Calculated properties

[PBEsol ΔSCF on r²SCAN geometries] monoclinic hafnium dioxide (P21/c), substitutional nitrogen on the oxygen site adjacent to substitutional barium on the hafnium site, charge -1, on the O site with 3 Hf at 2.04 to 2.14 Å, atom: Hf with 6 O at 1.99 to 2.79 Å and 1 N at 2.06 Å, 2.1 Å from the defect (remark: such values missed their lab check, which had only other elements; the frozen core may make Hf's shifts 10 to 20% too large): Hf 4f core-level shift (CLS) referenced to the ideal bulk crystal = -0.42 eV
[HSE06] wurtzite gallium mononitride (P63mc), substitutional tin on the gallium site adjacent to substitutional oxygen on the nitrogen site, in its lowest form at each charge (remark: the pair may not be bound; not checked against measurements): (+2/0) thermodynamic transition level above the valence band edge = 2.46 eV, pressure coefficient of the (+2/0) charge transition level with respect to the valence band edge = 5 meV/GPa, rate of change with pressure of E_C − E_T for the (+2/0) level = 33 meV/GPa
[ωB97X-D3(BJ)] gaseous SiCl(CH2CH3)2(CH3): μ_tot = 2.25 D
[r²SCAN-D4//ωB97X-D3(BJ)] the gas-phase abstraction Ta(CH3)3Cl2 + GeH3 → Ta(CH3)3Cl + GeH3Cl (remark: the same calculation in ωB97M-V missed its lab check on transition metals' reaction enthalpies; strong spin-orbit coupling is left out): enthalpy change from reactants to products at 298 K = 29.2 kJ/mol
[DD-RSH-CAM] tetragonal ordered Ge0.25Si0.75 (P-4m2), substitutional platinum on the silicon site, an ordered alloy, on the 1c site with 4 Si neighbours at a mean 2.36 Å (remark: spin-orbit coupling matters here, and is left out; less sure for a partly filled d or f shell; this method missed its lab check): (0/-1) thermodynamic transition level below the conduction band edge = 0.18 eV
[r²SCAN] cubic boron monoarsenide (F-43m), substitutional copper on the boron site, net spin 1 μB at charge -1 and 0 μB at charge -2: generalized coordinate change ΔQ, charge states -1/-2 = 1.08 amu^½ Å, largest shift in atomic position between the relaxed -1 and -2 charge states = 0.05 Å
[r²SCAN on r²SCAN+rVV10 geometries] dried amorphous SiO2 surface with strained, exposed Si and a free OH density of 1.4 nm⁻², O atom (bonded to C and Si; one of 3 alike) of intact adsorbed Si(OEt)4, coverage 0.69 per nm² (remark: one small patch, and a learned potential made the glass; the surface is metastable, as it has a lower form; at best metastable, as a reacted form is lower): atoms-in-molecules (AIM) charge on O in the ground state = -1.39 e, O Bader charge (core-hole state, incl. hole charge) = -0.78 e, Bader electrons gained by the adsorbate upon core-hole creation (overestimates the charge transfer) = 0.07, difference between the highest and lowest initial-state O 1s shifts of like atoms = 0.23 eV
[G0W0@ωB97X-D3(BJ)//ωB97X-D3(BJ)] gaseous Mo(PMe3)2, name: bis(trimethylphosphine)molybdenum (remark: not checked against measurements): E_B of occupied level 13 (numbered from the HOMO, degenerate levels grouped) = 15.3 eV, E_B of occupied level 14 (numbered from the HOMO, degenerate levels grouped) = 17.7 eV, E_B of occupied level 15 (numbered from the HOMO, degenerate levels grouped) = 22.4 eV, E_B of occupied level 16 (numbered from the HOMO, degenerate levels grouped) = 24.3 eV
[r²SCAN ΔSCF on r²SCAN+rVV10 geometries] hydroxylated hexagonal La2O3(0001), with 10.0 OH per nm², surface O atom (bonded to O and 3 La; 2.7 Å below the adsorbate-free surface's top heavy atom) beside reacted ClF3 (split into ClF2 (on La) and F (on La)), coverage 0.83 per nm² (remark: its lab check passed, but had no case like this; one of several forms of this termination; the surface is metastable, as it has a lower form; the substrate's O line converged slowly; other products may be lower): O 1s XPS shift due to initial-state effects, measured from the substrate's own peak = 2.47 eV
[r²SCAN molecular dynamics] Si(100)-(2×1) surface with all dimers doubly occupied by F (one per dimer atom), one impact of a neutral 25 eV Kr atom, incident along the normal, aimed at a point 0.1 Å from the highest Si atom, on a line that passes 0.59 Å from F 1.5 Å above the top and 0.10 Å from Si at the top, slab at 0 K (remark: not checked against measurements; one trajectory, not a mean): final kinetic energy of the scattered Kr atom = 1.23 eV, Kr energy retention on reflection = 4.9 %, angle of emergence of the backscattered Kr from the normal = 16 °, angle between the incoming and outgoing velocity vectors of the reflected krypton = 164 °
[LDA] rutile-type TiO2 with 1 Ga and 1 V substituted on the Ti sublattice per 16-formula-unit cell, lowest arrangement found, stress-free, space group Cm, the ideal rutile cell's axes a ≤ b, single domain at 0 K and fixed strain (remark: the same calculation in r2SCAN+rVV10 missed its lab check; the cell is polar, so this may be a frozen ferroelectric's response; undoped rutile TiO2 comes out much too soft): secant permittivity along c between ±1 MV/cm = 162, dielectric polarization induced by a c-axis bias of 1 MV/cm of the stiffer polarity = 14.04 μC cm⁻², energy storage density at 1 MV/cm in the stiffer direction along the c axis = 6.71 J/cm³, ΔP_c at 1 MV/cm (E ∥ c, softer sense) = 14.43 μC cm⁻², stored energy density at 1 MV/cm along c (softer field polarity) = 7.06 J/cm³
[r²SCAN] a Ga vacancy near the interface of HfO2 on GaAs(110), 5.0 Å into the GaAs from interface 2, the lower (110) face of GaAs against HfO2, at a site bonded to 4 As (remark: one site in one model; one charge is only metastable; the defect moves or rebonds away from this site; a broken-symmetry spin state; the same calculation in HSE06 missed its lab check): (0/-1) charge transition level above the VBM of GaAs = -0.10 eV